Calculated properties

Within DFT (r2SCAN), Cs4CdPb3Br12 in Im-3m, cubic (remark: doubtful: the cell and its end members may not have kept one structure) is found to have an energy relative to the composition-weighted average of CsPbBr3 and CsCdBr3 in their Pm-3m forms of 3.779 meV per atom.